We ran r2SCAN+D3(BJ) on SrN3Cl (No. 11) and found that its lowest zone-center optical phonon frequency (negative if imaginary) is 83.40 cm^-1, its one-third of the trace of the high-frequency dielectric tensor is 3.088 and its n_avg (long-wavelength limit, mean over directions) is 1.757.
We ran rVV10 on GaVTa (No. 74) (remark: doubtful: it includes the strain energy of another functional's geometry) and found that its formation enthalpy is -0.17 eV atom⁻¹.
When ordered PbSnSeS0.5Te0.5 (No. 8) (+3% biaxial strain in the (001) plane) is calculated with PBEsol (remark: doubtful: differences from other cells or methods may come from unequal k-meshes, smearings or other settings), the lowest zone-center optical phonon frequency (negative if imaginary) is -50.87 cm^-1.
When MoTiC (No. 166) is calculated with PBEsol, the ρ × λ parallel to the c axis is 23.87 10⁻¹⁶ Ω m².
When Ba3SrAg4Se6 (Cm) is calculated with HSE06, the shortest Sr–neighbor distance in the first coordination shell is 3.104 Å and the largest Sr–ligand distance in the first coordination shell is 3.215 Å.
We ran r2SCAN+D3(BJ) on CaGa2P2O7 (R32) (remark: doubtful: it includes the strain energy of another functional's geometry) and found that its formation enthalpy is -2.20 eV atom⁻¹.
We ran PET-OMat-S (machine-learned potential) on Pd4HfLu3 (No. 8) (-0.8% uniaxial strain along [001]) (remark: without LO-TO splitting) and found that its maximum zone-center phonon frequency (no LO-TO splitting) is 156 cm^-1.
We ran r2SCAN on Cu2BeBr2Cl2 (No. 42) and found that its mean Br–neighbor distance (3 nearest neighbors) is 2.361 Å.
We ran r2SCAN on ordered Al1.5Ga0.5NAs (No. 38) (remark: without LO-TO splitting) and found that its maximum zone-center phonon frequency (no LO-TO splitting) is 559 cm^-1.
We ran LDA on Zr2N2O (No. 139) and found that its polycrystalline shear modulus in the Voigt-Reuss-Hill approximation is 39.14 GPa, its VRH-averaged elastic modulus E is 108.7 GPa, its elastic modulus C11 is 197.2 GPa, its elastic modulus C12 is 137.0 GPa and its elastic modulus C13 is 134.8 GPa.
When ordered Mg0.5Cd0.25Zn0.25O (No. 121) is calculated with PET-OMAD-S+D3(BJ) (machine-learned potential), the B0 is 125 GPa.
When ordered Hf0.5Zr0.25Ti0.25N (No. 47) is calculated with TPSS, the electronic DOS in a window of about ±0.2 eV centered on the Fermi energy is 0.359 states/eV per atom.